Calculated properties

Crystal, Space group, Theory, Result
orthorhombic Ni2 Zn9 Zr3, No. 71, r2SCAN meta-GGA, number of electrons in occupied 4d states per Zr atom 3.6; occupied Zr 4d band center relative to the Fermi level -1.94 eV; number of electrons in occupied 3d states per Ni atom 9.0; occupied Ni 3d band center relative to the Fermi level -1.94 eV; number of electrons in occupied 3d states per Zn atom 9.9; occupied Zn 3d band center relative to the Fermi level -7.43 eV
monoclinic C4 Ce8 O3, No. 12, r2SCAN meta-GGA, number of electrons in occupied 2p states per O atom 4.7; occupied O 2p band center relative to the Fermi level -4.91 eV
hexagonal C3 Hf4 Zn1, No. 194, r2SCAN meta-GGA, number of electrons in occupied 5d states per Hf atom 2.9; number of electrons in occupied 3d states per Zn atom 9.9; occupied Zn 3d band center relative to the Fermi level -6.82 eV; number of electrons in occupied 2p states per C atom 3.4; occupied C 2p band center relative to the Fermi level -3.26 eV
hexagonal Ga1 Ni2 Sc1, No. 194, r2SCAN meta-GGA, number of electrons in occupied 3d states per Sc atom 1.9; occupied Sc 3d band center relative to the Fermi level -2.13 eV; number of electrons in occupied 3d states per Ni atom 8.9; occupied Ni 3d band center relative to the Fermi level -1.88 eV; number of electrons in occupied 4s states per Ga atom 1.3; occupied Ga 4s band center relative to the Fermi level -7.12 eV
hexagonal Co12 Mg2 P7, No. 174, r2SCAN meta-GGA, number of electrons in occupied 3d states per Co atom 8.0; occupied Co 3d band center relative to the Fermi level -2.26 eV; number of electrons in occupied 3p states per P atom 3.8; occupied P 3p band center relative to the Fermi level -5.64 eV
monoclinic F5 Li1 Na1 Pd1, No. 15, r2SCAN meta-GGA, number of electrons in occupied 4d states per Pd atom 7.9; occupied Pd 4d band centre relative to the VBM -3.23 eV; number of electrons in occupied 2p states per F atom 5.7; occupied F 2p band centre relative to the VBM -4.18 eV
Ta3SBr7, Cm, r²SCAN+rVV10, number of electrons in occupied 5d states per Ta atom 3.9; occupied Ta 5d band centre relative to the VBM -2.74 eV; number of electrons in occupied 3p states per S atom 4.3; occupied S 3p band centre relative to the VBM -3.45 eV; number of electrons in occupied 4p states per Br atom 5.2; occupied Br 4p band centre relative to the VBM -3.89 eV
Hf2ZrCo, P4/mmm, r2SCAN meta-GGA, number of electrons in occupied 5d states per Hf atom 3.1; occupied Hf 5d band center relative to the Fermi level -1.89 eV; number of electrons in occupied 4d states per Zr atom 3.2; occupied Zr 4d band center relative to the Fermi level -1.28 eV; number of electrons in occupied 3d states per Co atom 7.8; occupied Co 3d band center relative to the Fermi level -2.41 eV